rhombohedral PtAg₂Cu₃ (space group #160) by PET-OMat-S (machine-learned potential) → volume 14.6 Å³/atom